DFT results

crystal & symmetry & theory & remark & highest zone-center phonon [cm⁻¹] \\
\hline
In3Ga2AsSb4 & R3m & r2SCAN & without LO-TO splitting & 240 \\